{"compound": "(021)-oriented Ba₂Ti₃O₈ surface", "space_group": "No. 12", "method": "r2SCAN", "surface formation energy [J/m²]": 0.55}